Calculated properties

When delafossite CuScO₂ [R-3m] is calculated with r²SCAN+U, the phonon frequency ω of the strongest Raman-active mode with ω > 50 cm⁻¹ is 392 cm^-1, the scattering efficiency S of the strongest band at Raman shifts above 50 cm⁻¹ is 182.0 10⁻⁹ per cm and steradian, the total Raman efficiency S_tot for shifts above 50 cm⁻¹ without LO lines is 295.7 10⁻⁹ per cm and steradian, the area of the most intense Raman band as a percentage of the total spectral area is 62 % and the ω_max(Γ) without LO-TO splitting is 693 cm^-1.